DFT results

## bilayer of H-MoSeTe (Te-Mo-Se from the bottom) on H-MoSeTe (Se-Mo-Te from the bottom) in AbA CbC stacking, atomic planes listed from the bottom, A/B/C for anions and a/b/c for cations
rev-vdW-DF2 results
remark: not checked against measurements; sensitive to the choice of valence shells
total energy relative to the AbA BaB configuration: 50.29 meV per unit cell
interlayer distance between facing atomic planes: 3.739 Å